Calculated properties

Task: estimate the r2SCAN result for zircon-type scandium orthoarsenate (I41/amd, no. 141).
Answer: volume per atom 11.5 Å³/atom

Q: What does r2SCAN+U give for monoclinic MoNbO5 (Cm, no. 8) (remark: the magnetic order is undecided)?
A: The total magnetic moment per atom is 0.14 μB/atom.

Q: What does r2SCAN give for monoclinic Ti5ZrC3 (C2/m, no. 12)?
A: The formation energy is -0.68 eV per atom.

Q: What does r2SCAN give for rhombohedral SnSr3S4 (R3m, no. 160)?
A: The volume per atom is 27.5 Å³/atom.

Task: estimate the Meep, on r2SCAN with the gap of HSE06 result for hexagonal ordered Ga0.5Al1.5Se3 (P6, no. 168) (gap: HSE06, wavelength: 193, period: 100, width: 30, height: 150).
Answer: extinction ratio of the wire grid at 193 nm 34.6 dB and WGP transmittance at 193 nm 29 %

Task: estimate the r2SCAN result for La2Lu6Ga (I4/mmm).
Answer: volume per atom 29.2 Å³/atom

Task: estimate the r2SCAN+U result for tetragonal BeCuO2 (P42/mmc, no. 131).
Answer: bulk elastic modulus 194 GPa

Q: What does HSE06 give for rhombohedral IrNaO2 (R-3m, no. 166)?
A: The theoretical minimum direct energy gap is 3.49 eV.

Task: estimate the r2SCAN+rVV10 result for tetragonal SnSbTe (P4/nmm, no. 129).
Answer: formation energy -0.11 eV per atom

Task: estimate the r2SCAN result for orthorhombic SrZnO2 (strontium zincate) (Pnma, no. 62).
Answer: formation energy -2.33 eV per atom

Task: estimate the HSE06 result for monoclinic Cs2Al2CH2Te3 (P2/c, no. 13).
Answer: theoretical minimum direct energy gap 3.11 eV

Task: estimate the r2SCAN+rVV10 result for Ta2Si2P5 (R3m).
Answer: formation energy -0.51 eV per atom

Q: What does r2SCAN give for the (100) surface plane of zinc-blende magnesium telluride?
A: The specific surface energy is 0.55 J m-2.

Q: What does r2SCAN+U give for NiTaO4 (I41md)?
A: The formation energy is -2.21 eV per atom.

Q: What does Boltzmann equation in r2SCAN+U give for rhombohedral ZrNi3Y4O14 (R-3m, no. 166) (temperature: 300)?
A: The mean fractional phonon linewidth ⟨Γ/ω⟩ at T = 300 K from r²SCAN+U is 3.8 % and the proportion of κ_lat due to intermode phonon tunnelling at 300 K (Boltzmann transport, r²SCAN+U) is 16.08 %.

Q: What does r2SCAN+rVV10 give for the (101) surface plane of tetragonal AlZn2NaTe4 (I-42m, no. 121) (remark: may be polar)?
A: The specific surface energy is 0.48 J m-2.